{"formula": "clean monoclinic HfO2(001) slab", "case": "surface Hf atom (bonded to 6 O, and to Cl of the adsorbate; 1.1 Å below the adsorbate-free surface's top heavy atom; one of 2 alike) beside intact adsorbed Si2Cl6, surface coverage 0.95 nm⁻²", "xc": "PBEsol ΔSCF on r2SCAN+rVV10 geometries", "remark": "its lab check passed, but had no case like this; the surface is metastable, as it has a lower form; its calibration, in a metal, may not carry over; at best metastable, as a reacted form is lower; less sure for a transition metal in a compound", "core-level Hf 4f7/2 binding energy (from the vacuum level of the adsorbate-free surface, calibrated to one measured line) [eV]": 21.97}